Simulation summary

DD-PBE0 on HSE06 geometries gives a complex of As replacing N and B replacing Ga (As_N–B_Ga) in wurtzite gallium mononitride (charge +1, spin 1/2, about Cs symmetry, nucleus: Ga with 4 N at 1.95 to 2.10 Å, 3.12 Å from the atom with the most spin) a CQ(⁶⁹Ga) of 21.1 MHz and a Voronoi spin population of the atom of 0.000 electrons.

r²SCAN on HSE06 geometries predicts that a complex of Ca replacing Ga and interstitial H (Ca_Ga–H_i) in beta-gallium sesquioxide (charge +1, spin 1/2, on the Ga site with 6 O at a mean 2.00 Å, about C1 symmetry, nucleus: Ga with 6 O at 1.94 to 2.07 Å, 4.39 Å from the atom with the most spin) has a CQ(⁶⁹Ga) of 12.5 MHz and a Voronoi spin population of the atom of 0.000 electrons.